{"formula": "NaBaCeCl6", "sg": "P-31c", "xc": "r2SCAN+U", "energy above hull [meV/atom]": 55, "density [g/cm³]": 2.90}